[ωB97X-D3(BJ)] gaseous HfCp2Cl2⁻, doublet, anion of: dichlorobis(cyclopentadienyl)hafnium: Hirshfeld charge on the Hf atom = 0.41 e, Hirshfeld charge on each cyclopentadienyl ligand = -0.33 e, Hirshfeld charge on each Cl atom = -0.38 e, Hirshfeld spin population on the Hf atom = 0.53, Hirshfeld spin population on each cyclopentadienyl ligand = 0.19, Hirshfeld spin population on each Cl atom = 0.05
[ωB97X-D3(BJ)] gaseous HfF⁻, triplet, anion of: hafnium monofluoride (remark: more diffuse functions might bind the anion more; the ion is at best metastable): Hirshfeld charge on the Hf atom = -0.67 e, Hirshfeld charge on the F atom = -0.33 e, Hirshfeld spin population on the Hf atom = 1.99, Hirshfeld spin population on the F atom = 0.01
[ωB97X-D3(BJ)] gaseous HfCpH⁻, doublet, anion of: (cyclopentadienyl)hydridohafnium: Hirshfeld charge on the Hf atom = -0.14 e, Hirshfeld charge on the cyclopentadienyl ligand = -0.58 e, Hirshfeld charge on the lone H on the central Hf = -0.28 e, Hirshfeld spin population on the Hf atom = 0.79, Hirshfeld spin population on the cyclopentadienyl ligand = 0.21, Hirshfeld spin population on the lone H on the central Hf = 0.00
[ωB97X-D3(BJ)] gaseous HfHF⁻, doublet, anion of: fluorohydridohafnium: Hirshfeld charge on the Hf atom = -0.36 e, Hirshfeld charge on the H atom = -0.29 e, Hirshfeld charge on the F atom = -0.35 e, Hirshfeld spin population on the Hf atom = 0.99, Hirshfeld spin population on the H atom = 0.01, Hirshfeld spin population on the F atom = 0.00
[ωB97X-D3(BJ)] gaseous Hf(OtBu)3, name: tris(tert-butoxo)hafnium: Hirshfeld charge on the Hf atom = 0.61 e, Hirshfeld charge on each tert-butoxo ligand = -0.21 e, Hirshfeld spin population on the Hf atom = 0.93, Hirshfeld spin population on each tert-butoxo ligand = 0.02
[ωB97X-D3(BJ)] gaseous HfCl3(acac)⁻, doublet, anion of: (acetylacetonato)trichlorohafnium: Hirshfeld charge on the Hf atom = 0.65 e, least positive Hirshfeld charge on one Cl atom = -0.36 e, most positive Hirshfeld charge on one Cl atom = -0.31 e, Hirshfeld charge on the acetylacetonato ligand = -0.66 e, Hirshfeld spin population on the Hf atom = 0.07, Hirshfeld spin population on each Cl atom = 0.01
[ωB97X-D3(BJ)] gaseous Hf(OH)3, name: trihydroxohafnium: Hirshfeld charge on the Hf atom = 0.67 e, Hirshfeld charge on each hydroxo ligand = -0.22 e, Hirshfeld spin population on the Hf atom = 0.95, Hirshfeld spin population on each hydroxo ligand = 0.02
[ωB97X-D3(BJ)] gaseous HfF(OH)2, name: fluorodihydroxohafnium: Hirshfeld charge on the Hf atom = 0.72 e, Hirshfeld charge on the F atom = -0.30 e, Hirshfeld charge on each hydroxo ligand = -0.21 e, Hirshfeld spin population on the Hf atom = 0.96, Hirshfeld spin population on the F atom = 0.01, Hirshfeld spin population on each hydroxo ligand = 0.02
[ωB97X-D3(BJ)] gaseous HfCl(NH2)2⁻, singlet, anion of: diamidochlorohafnium: Hirshfeld charge on the Hf atom = 0.00 e, Hirshfeld charge on the Cl atom = -0.38 e, least positive Hirshfeld charge on one amido ligand = -0.33 e, most positive Hirshfeld charge on one amido ligand = -0.30 e
[ωB97X-D3(BJ)] gaseous Hf(SiH3)Cl3⁻, doublet, anion of: trichloro(silyl)hafnium: Hirshfeld charge on the Hf atom = 0.32 e, Hirshfeld charge on the silyl ligand = -0.39 e, least positive Hirshfeld charge on one Cl atom = -0.33 e, most positive Hirshfeld charge on one Cl atom = -0.30 e, Hirshfeld spin population on the Hf atom = 0.79, Hirshfeld spin population on the silyl ligand = 0.10
[ωB97X-D3(BJ)] gaseous HfCl4(OMe2), name: tetrachloro(dimethyl ether)hafnium: Hirshfeld charge on the Hf atom = 0.59 e, least positive Hirshfeld charge on one Cl atom = -0.21 e, most positive Hirshfeld charge on one Cl atom = -0.19 e, Hirshfeld charge on the dimethyl ether ligand = 0.21 e
[ωB97X-D3(BJ)] gaseous HfCl3(Me-amd)⁺, doublet, cation of: trichloro(N,N'-dimethylacetamidinato)hafnium: Hirshfeld charge on the Hf atom = 0.69 e, least positive Hirshfeld charge on one Cl atom = -0.14 e, most positive Hirshfeld charge on one Cl atom = -0.13 e, Hirshfeld charge on the N,N'-dimethylacetamidinato ligand = 0.71 e, Hirshfeld spin population on the Hf atom = 0.01, lowest Hirshfeld spin population on one Cl atom = 0.00
[ωB97X-D3(BJ)] gaseous Hf(NMe2)3(NEtMe)⁺, doublet, cation of: tris(dimethylamido)(ethylmethylamido)hafnium: Hirshfeld charge on the Hf atom = 0.72 e, least positive Hirshfeld charge on one dimethylamido ligand = -0.04 e, most positive Hirshfeld charge on one dimethylamido ligand = -0.03 e, Hirshfeld charge on the ethylmethylamido ligand = 0.41 e, Hirshfeld spin population on the Hf atom = 0.00, lowest Hirshfeld spin population on one dimethylamido ligand = 0.01
[ωB97X-D3(BJ)] gaseous HfO(OH)⁺, singlet, cation of: hydroxooxohafnium: Hirshfeld charge on the Hf atom = 1.49 e, Hirshfeld charge on the lone O on the central Hf = -0.40 e, Hirshfeld charge on the hydroxo ligand = -0.09 e
[ωB97X-D3(BJ)] gaseous HfCl4(thf), name: tetrachloro(tetrahydrofuran)hafnium: Hirshfeld charge on the Hf atom = 0.59 e, least positive Hirshfeld charge on one Cl atom = -0.22 e, most positive Hirshfeld charge on one Cl atom = -0.20 e, Hirshfeld charge on the tetrahydrofuran ligand = 0.25 e
[ωB97X-D3(BJ)] gaseous Hf(NH2)2(NMe2)⁻, singlet, anion of: diamido(dimethylamido)hafnium: Hirshfeld charge on the Hf atom = 0.07 e, Hirshfeld charge on each amido ligand = -0.34 e, Hirshfeld charge on the dimethylamido ligand = -0.38 e